DFT results

Th at the Σ5 symmetric tilt grain boundary on the (210) plane with [001] tilt axis in fcc Ir, area per solute atom of 0.83 nm² by DFT (PBEsol) (remark: the same calculation in r2SCAN missed its lab check) => energy change on moving the solute from a substitutional site in bulk Ir to the most stable segregation site -3.00 eV
interfacial Co in the Ir(111)/N-TiN(111) coincidence interface (N-terminated TiN), 1 solute per 1.02 nm², 16:13 surface unit cell match, twist angle 13.9°, TiN strain 0.8% and 0.8% by r2SCAN meta-GGA (remark: not checked against measurements; an idealized interface, with no sites tried inside the TiN) => energy change on moving the solute from a substitutional site in bulk Ir to the most stable segregation site -0.64 eV